{"compound": "amorphous HfO2 with 6.7 OH/nm²", "system": "reaction Mo(PhEt)2 → Mo(PhEt)* + PhEt (Mo(PhEt)2 = bis(ethylbenzene)molybdenum), 1.19 nm² supercell, gas pressure 10 Pa", "method": "transition-state theory on HSE06-D3(BJ)//r2SCAN+rVV10", "remark": "r2SCAN+rVV10 missed its lab check on sticking probabilities; a lower path may exist; an approximate top, which may be no true saddle; crowded by its periodic images; its electronic state is in doubt; one patch of a glass that a learned potential made; the saddle covers only part of the step; with estimated vibrations", "log10 of the site-normalised net rate (s⁻¹) at 150 °C, parallel reactions not considered": -13.0, "log10 of the site-normalised net rate (s⁻¹) at 250 °C, parallel reactions not considered": -8.3, "log10 of the site-normalised net rate (s⁻¹) at 350 °C, parallel reactions not considered": -6.4, "log10 of the site-normalised net rate (s⁻¹) at 450 °C, parallel reactions not considered": -5.7}
{"compound": "clean C54-TiSi2(001) surface", "system": "reaction Hf(NMe2)4 → Hf(NMe2)3* + NMe2* (Hf(NMe2)4 = tetrakis(dimethylamido)hafnium) at a full inhibitor layer of ethanol (bound by EtOH → C2H5O* + H*; 5.1 per nm²), 1.57 nm² supercell, gas pressure 10 Pa", "method": "transition-state theory on r2SCAN+rVV10", "remark": "not checked against measurements; from a constrained structure, not a true saddle; the final products' energy is unknown; the inhibitors move aside, over an unknown barrier; the slab has a lower form; with estimated vibrations", "log10 of the site-normalised net rate (s⁻¹) at 150 °C, parallel reactions not considered": -31.4, "log10 of the site-normalised net rate (s⁻¹) at 250 °C, parallel reactions not considered": -26.8, "log10 of the site-normalised net rate (s⁻¹) at 350 °C, parallel reactions not considered": -23.6}
{"compound": "Ru(0001) (clean surface)", "system": "reaction [C4H11O3Si]H* + Hf(NMe2)4 → [C4H11O3Si]Hf(NMe2)3* + HNMe2 (Hf(NMe2)4 = tetrakis(dimethylamido)hafnium) at a full inhibitor layer of butyltrihydroxysilane (bound by Si(nBu)(OH)3 → SiC4H11O3* + ½ H2; 5.1 per nm²), 1.57 nm² supercell, gas pressure 10 Pa", "method": "transition-state theory on r2SCAN+rVV10", "remark": "not checked against measurements; a product has no bond to the surface, and might desorb; an unconfirmed saddle; the separated products may be too high; with estimated vibrations", "log10 of the site-normalised net rate (s⁻¹) at 150 °C, parallel reactions not considered": -17.1, "log10 of the site-normalised net rate (s⁻¹) at 250 °C, parallel reactions not considered": -15.1, "log10 of the site-normalised net rate (s⁻¹) at 350 °C, parallel reactions not considered": -13.7}
{"compound": "Cu(111) (clean surface)", "system": "reaction CoCp(CO)2 → Co(C5H5)(CO)* + CO* (CoCp(CO)2 = dicarbonyl(cyclopentadienyl)cobalt) at a full inhibitor layer of aniline (bound by aniline → C6H6N* + ½ H2; 5.4 per nm²), 1.48 nm² supercell, gas pressure 10 Pa", "method": "transition-state theory on rev-vdW-DF2//r2SCAN+rVV10", "remark": "not checked against measurements; a surface atom is drawn up, over an unknown barrier; from a constrained structure, not a true saddle; the final products' energy is unknown; with estimated vibrations", "log10 of the site-normalised net rate (s⁻¹) at 150 °C, parallel reactions not considered": -35.1, "log10 of the site-normalised net rate (s⁻¹) at 250 °C, parallel reactions not considered": -28.6, "log10 of the site-normalised net rate (s⁻¹) at 350 °C, parallel reactions not considered": -24.1}
{"compound": "amorphous SiO2 with 4.1 OH per nm²", "system": "reaction Mo(CO)6 → Mo(CO)5* + CO at a full inhibitor layer of (dimethylamino)dimethyl(octyl)silane (bound by SiMe2(nOct)(NMe2) + H* → SiC10H23* + C2H7N; 2.8 per nm²), 1.45 nm² cell, gas at 10 Pa", "method": "transition-state theory on rev-vdW-DF2//r2SCAN+rVV10", "remark": "not checked against measurements; a higher saddle may lie on the way; an unconfirmed saddle; one patch of a glass that a learned potential made; the separated products may be too high; the slab has a lower form; with estimated vibrations", "log10 of the site-normalised net rate (s⁻¹) at 150 °C, parallel reactions not considered": -31.8, "log10 of the site-normalised net rate (s⁻¹) at 250 °C, parallel reactions not considered": -25.8, "log10 of the site-normalised net rate (s⁻¹) at 350 °C, parallel reactions not considered": -21.8}
{"compound": "AlN(0001), with NH2 on three in four of the top Al atoms and NH3 on the rest, carrying the product of Ru(chd)(CO)3 → Ru(chd)(CO)2* + CO", "system": "reaction Ru(chd)(CO)2* + H2 → Ru(chd)(CO)2(H2) (which leaves the surface), 1.00 nm² supercell, gas pressure 10 Pa", "method": "transition-state theory on optB88-vdW//r2SCAN+rVV10", "remark": "not checked against measurements; a barrierless path may exist; the polar slab has an unscreened field; the surface rearranged as it relaxed", "log10 of the site-normalised net rate (s⁻¹) at 150 °C, parallel reactions not considered": 2.9, "log10 of the site-normalised net rate (s⁻¹) at 250 °C, parallel reactions not considered": 3.3, "log10 of the site-normalised net rate (s⁻¹) at 350 °C, parallel reactions not considered": 3.6, "log10 of the site-normalised net rate (s⁻¹) at 450 °C, parallel reactions not considered": 3.8}
{"compound": "amorphous Si3N4 with 4.3 NH2 and 4.3 NH per nm²", "system": "reaction N-[C6H12BO2]* + HfCl4 → N-HfCl3* + [C6H12BO2]Cl at a full inhibitor layer of pinacolborane (bound by HBpin + H* → BC6H12O2* + H2; 1.7 per nm²), 1.16 nm² cell, gas at 10 Pa", "method": "transition-state theory on HSE06-D3(BJ)//r2SCAN+rVV10", "remark": "not checked against measurements; an unconfirmed saddle; its edge-sharing tetrahedra may be unusually reactive; one patch of a glass that a learned potential made; the slab has a lower form; with estimated vibrations", "log10 of the site-normalised net rate (s⁻¹) at 150 °C, parallel reactions not considered": -8.4, "log10 of the site-normalised net rate (s⁻¹) at 250 °C, parallel reactions not considered": -4.3, "log10 of the site-normalised net rate (s⁻¹) at 350 °C, parallel reactions not considered": -1.5}
{"compound": "W(110) (clean surface)", "system": "reaction HfCpCl3 → C5H4Cl3Hf* + H* (by C-H scission; HfCpCl3 = trichloro(cyclopentadienyl)hafnium) at a full inhibitor layer of butanethiol (bound by BuSH → C4H9S* + ½ H2; 6.1 per nm²), 1.48 nm² supercell, gas pressure 10 Pa", "method": "transition-state theory on rev-vdW-DF2//r2SCAN+rVV10", "remark": "not checked against measurements; from a constrained structure, not a true saddle; the final products' energy is unknown; the inhibitors move aside, over an unknown barrier; with estimated vibrations", "log10 of the site-normalised net rate (s⁻¹) at 150 °C, parallel reactions not considered": -62.8, "log10 of the site-normalised net rate (s⁻¹) at 250 °C, parallel reactions not considered": -51.2, "log10 of the site-normalised net rate (s⁻¹) at 350 °C, parallel reactions not considered": -43.2}
{"compound": "Mo(110) with a (2×1) overlayer of 0.5 ML O in threefold hollow sites", "system": "reaction Ru(EtCp)2 → C14H17Ru* + H* (by C-H scission, on the surface's metal atoms; Ru(EtCp)2 = bis(ethylcyclopentadienyl)ruthenium) at a full inhibitor layer of (dimethylamino)trimethylsilane (bound by SiMe3(NMe2) → SiC3H9* + C2H6N*; 1.1 per nm²), 1.82 nm² supercell, gas pressure 10 Pa", "method": "transition-state theory on r2SCAN+rVV10", "remark": "not checked against measurements; an unconfirmed saddle; assumes that the H is carried off; the inhibitors move aside, over an unknown barrier; with estimated vibrations", "log10 of the site-normalised net rate (s⁻¹) at 150 °C, parallel reactions not considered": -4.4, "log10 of the site-normalised net rate (s⁻¹) at 250 °C, parallel reactions not considered": -3.7, "log10 of the site-normalised net rate (s⁻¹) at 350 °C, parallel reactions not considered": -3.3}
{"compound": "amorphous Al2O3 with 7.2 OH per nm² after RuCp2 chemisorption by O-H* + RuCp2 → O-Ru(C5H5)* + CpH", "system": "reaction Ru(C5H5)* + H2 → RuH* + CpH, 1.11 nm² supercell, gas pressure 10 Pa", "method": "transition-state theory on optB88-vdW//r2SCAN+rVV10", "remark": "not checked against measurements; a bond of the adsorbed molecule is much longer than in the gas; a lower path may exist; one patch of a glass that a learned potential made; the product can fall back, so it assumes a further step that takes 1 s; the slab has a lower form; with estimated vibrations", "log10 of the site-normalised net rate (s⁻¹) at 150 °C, parallel reactions not considered": -15.6, "log10 of the site-normalised net rate (s⁻¹) at 250 °C, parallel reactions not considered": -14.8, "log10 of the site-normalised net rate (s⁻¹) at 350 °C, parallel reactions not considered": -14.3, "log10 of the site-normalised net rate (s⁻¹) at 450 °C, parallel reactions not considered": -13.9}
{"compound": "amorphous WO3 with 4.1 OH per nm² (a model of tungsten's native oxide), carrying the product of O-H* + Mo(NtBu)2(NMe2)2 → O-Mo(NtBu)2(NMe2)* + HNMe2", "system": "reaction Mo(NtBu)2(NMe2)* + H2 → MoH(NtBu)(NHtBu)(NMe2)*, 1.46 nm² supercell, gas pressure 10 Pa", "method": "transition-state theory on r2SCAN+rVV10", "remark": "not checked against measurements; one patch of a glass that a learned potential made; the precursor's own reaction is doubtful; the product can fall back, so it assumes a further step that takes 1 s; with estimated vibrations", "log10 of the site-normalised net rate (s⁻¹) at 150 °C, parallel reactions not considered": -16.0, "log10 of the site-normalised net rate (s⁻¹) at 250 °C, parallel reactions not considered": -12.4, "log10 of the site-normalised net rate (s⁻¹) at 350 °C, parallel reactions not considered": -10.6, "log10 of the site-normalised net rate (s⁻¹) at 450 °C, parallel reactions not considered": -10.7}
{"compound": "TiN (100), bare", "system": "reaction [C6H13S]* + Mo(CO)6 → [C6H13S]Mo(CO)5* + CO at a full inhibitor layer of hexanethiol (bound by HexSH → C6H13S* + ½ H2; 5.6 per nm²), less one molecule per cell,, 1.78 nm² supercell, gas pressure 10 Pa", "method": "transition-state theory on optB88-vdW//r2SCAN+rVV10", "remark": "not checked against measurements; a higher saddle may lie on the way; from a constrained structure, not a true saddle; other bonds change too; with estimated vibrations", "log10 of the site-normalised net rate (s⁻¹) at 150 °C, parallel reactions not considered": -30.0, "log10 of the site-normalised net rate (s⁻¹) at 250 °C, parallel reactions not considered": -24.7, "log10 of the site-normalised net rate (s⁻¹) at 350 °C, parallel reactions not considered": -21.0}
{"compound": "bare cubic-phase TaN(100) with a distortion", "system": "reaction RuCpEt(CO)2 → C9H9O2Ru* + H* (by C-H scission, with the H going to the surface's N; RuCpEt(CO)2 = dicarbonyl(cyclopentadienyl)(ethyl)ruthenium), 1.54 nm² supercell, gas pressure 10 Pa", "method": "transition-state theory on optB88-vdW//r2SCAN+rVV10", "remark": "r2SCAN+rVV10 missed its lab check on sticking probabilities; a structure isn't fully relaxed; its electronic state is in doubt; the ideal slab's distortion is peculiar to this cell; the product can fall back, so it assumes a further step that takes 1 s; with estimated vibrations", "log10 of the site-normalised net rate (s⁻¹) at 150 °C, parallel reactions not considered": -8.8, "log10 of the site-normalised net rate (s⁻¹) at 250 °C, parallel reactions not considered": -7.1, "log10 of the site-normalised net rate (s⁻¹) at 350 °C, parallel reactions not considered": -6.0, "log10 of the site-normalised net rate (s⁻¹) at 450 °C, parallel reactions not considered": -5.1}
{"compound": "hydroxylated monoclinic ZrO2(-111), with 4.5 bridging OH per nm², carrying the product of O-H* + Mo(MeCp)(CO)2(NO) → O-Mo(CO)2(NO)* + MeCpH", "system": "reaction Mo(CO)2(NO)* + H2 → MoH(CO)2(NO)* + H* (with that H on an atom that held the fragment), 1.33 nm² cell, gas at 10 Pa", "method": "transition-state theory on r2SCAN+rVV10", "remark": "not checked against measurements; the product can fall back, so it assumes a further step that takes 1 s; the reference surface relaxed to a lower form", "log10 of the site-normalised net rate (s⁻¹) at 150 °C, parallel reactions not considered": -2.8, "log10 of the site-normalised net rate (s⁻¹) at 250 °C, parallel reactions not considered": -3.0, "log10 of the site-normalised net rate (s⁻¹) at 350 °C, parallel reactions not considered": -4.1, "log10 of the site-normalised net rate (s⁻¹) at 450 °C, parallel reactions not considered": -5.0}
{"compound": "2×1-reconstructed Si(100) with both atoms of each dimer terminated by one Cl apiece", "system": "reaction Cl* + Si3H8 → H* + SiH(SiH3)2Cl, 1.18 nm² supercell, gas pressure 10 Pa", "method": "transition-state theory on optB88-vdW//r2SCAN+rVV10", "remark": "r2SCAN+rVV10 missed its lab check on sticking probabilities; with estimated vibrations", "log10 of the site-normalised net rate (s⁻¹) at 150 °C, parallel reactions not considered": -14.6, "log10 of the site-normalised net rate (s⁻¹) at 250 °C, parallel reactions not considered": -11.9, "log10 of the site-normalised net rate (s⁻¹) at 350 °C, parallel reactions not considered": -10.1, "log10 of the site-normalised net rate (s⁻¹) at 450 °C, parallel reactions not considered": -8.8}
{"compound": "hexagonal-phase La2O3(0001) hydroxylated to 10.0 OH groups/nm²", "system": "reaction Hf(NMe2)4 → Hf(NMe2)3* + NMe2* (Hf(NMe2)4 = tetrakis(dimethylamido)hafnium), 1.20 nm² supercell, gas pressure 10 Pa", "method": "transition-state theory on rev-vdW-DF2//r2SCAN+rVV10", "remark": "this method missed its lab check on sticking probabilities; a lower path may exist; includes a rearrangement of the surface; the product can fall back, so it assumes a further step that takes 1 s; the slab has a lower form; the surface has many forms, and lower ones may exist; with estimated vibrations", "log10 of the site-normalised net rate (s⁻¹) at 150 °C, parallel reactions not considered": -7.5, "log10 of the site-normalised net rate (s⁻¹) at 250 °C, parallel reactions not considered": -10.1, "log10 of the site-normalised net rate (s⁻¹) at 350 °C, parallel reactions not considered": -11.8, "log10 of the site-normalised net rate (s⁻¹) at 450 °C, parallel reactions not considered": -13.1}
{"compound": "Rh(111) (clean surface)", "system": "reaction [C4H9S]* + Hf(NMe2)4 → NMe2* + [C4H9S]Hf(NMe2)3 (Hf(NMe2)4 = tetrakis(dimethylamido)hafnium) at a full inhibitor layer of butanethiol (bound by BuSH → C4H9S* + ½ H2; 7.0 per nm²), 0.99 nm² supercell, gas pressure 10 Pa", "method": "transition-state theory on r2SCAN+rVV10", "remark": "not checked against measurements; a surface atom is drawn up, over an unknown barrier; an inhibitor lifts off the surface, over an unknown barrier; from a constrained structure, not a true saddle; r2SCAN+rVV10's magnetism here may be an artefact; the final products' energy is unknown; with estimated vibrations", "log10 of the site-normalised net rate (s⁻¹) at 150 °C, parallel reactions not considered": -45.5, "log10 of the site-normalised net rate (s⁻¹) at 250 °C, parallel reactions not considered": -38.1, "log10 of the site-normalised net rate (s⁻¹) at 350 °C, parallel reactions not considered": -33.1}
{"compound": "bare β-Mo2N(001)", "system": "reaction MoCl5 → MoCl4* + Cl*, 1.44 nm² cell, gas at 10 Pa", "method": "transition-state theory on r2SCAN+rVV10", "remark": "this method missed its lab check on sticking probabilities; its electronic state is in doubt; r2SCAN+rVV10's magnetism here may be an artefact; the slab has a lower form", "log10 of the site-normalised net rate (s⁻¹) at 150 °C, parallel reactions not considered": 4.2, "log10 of the site-normalised net rate (s⁻¹) at 250 °C, parallel reactions not considered": 4.1, "log10 of the site-normalised net rate (s⁻¹) at 350 °C, parallel reactions not considered": 4.0, "log10 of the site-normalised net rate (s⁻¹) at 450 °C, parallel reactions not considered": 3.7}
{"compound": "amorphous TiO2 with 4.1 OH per square nanometre, following O-H* + MoO2Br2 → O-MoO2Br* + HBr", "system": "reaction MoO2Br* + H2 → MoHOBr(OH)*, 1.46 nm² supercell, gas pressure 10 Pa", "method": "transition-state theory on r2SCAN+rVV10", "remark": "not checked against measurements; one patch of a glass that a learned potential made; the precursor's own reaction is doubtful; the product can fall back, so it assumes a further step that takes 1 s; with estimated vibrations", "log10 of the site-normalised net rate (s⁻¹) at 150 °C, parallel reactions not considered": -15.2, "log10 of the site-normalised net rate (s⁻¹) at 250 °C, parallel reactions not considered": -12.3, "log10 of the site-normalised net rate (s⁻¹) at 350 °C, parallel reactions not considered": -12.2, "log10 of the site-normalised net rate (s⁻¹) at 450 °C, parallel reactions not considered": -12.2}
{"compound": "adsorbate-free (111) surface of CoSi2 whose outermost trilayer is Si-Co-Si", "system": "reaction [C6H5N]H* + HfCl4 → [C6H5N]HfCl3* + HCl at a full inhibitor layer of aniline (bound by aniline → C6H6N* + H*; 3.6 per nm²), 1.10 nm² supercell, gas pressure 10 Pa", "method": "transition-state theory on optB88-vdW//r2SCAN+rVV10", "remark": "not checked against measurements; from a constrained structure, not a true saddle; other bonds change too; the true top may be higher; with estimated vibrations", "log10 of the site-normalised net rate (s⁻¹) at 150 °C, parallel reactions not considered": -10.8, "log10 of the site-normalised net rate (s⁻¹) at 250 °C, parallel reactions not considered": -8.7, "log10 of the site-normalised net rate (s⁻¹) at 350 °C, parallel reactions not considered": -7.3}
{"compound": "OH-terminated disordered RuO2 layer on Ru(0001) at 3.8 OH/nm², modelling native ruthenium oxide", "system": "reaction O-H* + Ru(EtCp)2 → O-Ru(EtCp)* + EtCpH (Ru(EtCp)2 = bis(ethylcyclopentadienyl)ruthenium) at a full inhibitor layer of acetylacetone (enol) (bound by Hacac + OH* → C5H7O2* + H2O; 2.5 per nm²), less one molecule per cell,, 1.57 nm² supercell, gas pressure 10 Pa", "method": "transition-state theory on rev-vdW-DF2//r2SCAN+rVV10", "remark": "not checked against measurements; from a constrained structure, not a true saddle; its electronic state is in doubt; one patch of a glass that a learned potential made; with estimated vibrations", "log10 of the site-normalised net rate (s⁻¹) at 150 °C, parallel reactions not considered": -16.1, "log10 of the site-normalised net rate (s⁻¹) at 250 °C, parallel reactions not considered": -13.4, "log10 of the site-normalised net rate (s⁻¹) at 350 °C, parallel reactions not considered": -11.5}
{"compound": "amorphous Ta2O5 carrying chemisorbed O-MoH(C5H5)2* (from MoCp2H2 + O-H*, H2 eliminated), 4.7 OH per nm²", "system": "reaction MoH(C5H5)2* + H2 → MoH2(C5H5)2* + H* (with that H on an atom that held the fragment, and then MoC10H12 leaves to the gas), 1.27 nm² supercell, gas pressure 10 Pa", "method": "transition-state theory on r2SCAN+rVV10", "remark": "not checked against measurements; a lower path may exist; an upper limit; one patch of a glass that a learned potential made; the precursor's own reaction is doubtful; the slab has a lower form", "log10 of the site-normalised net rate (s⁻¹) at 150 °C, parallel reactions not considered": -10.2, "log10 of the site-normalised net rate (s⁻¹) at 250 °C, parallel reactions not considered": -7.5, "log10 of the site-normalised net rate (s⁻¹) at 350 °C, parallel reactions not considered": -5.7, "log10 of the site-normalised net rate (s⁻¹) at 450 °C, parallel reactions not considered": -4.4}